Computed values

When BaGa(PO4)2 [C2/m, No. 12] is calculated with r2SCAN meta-GGA (remark: has imaginary modes; may be too low, without LO-TO splitting), the highest phonon frequency is 1043 cm-1.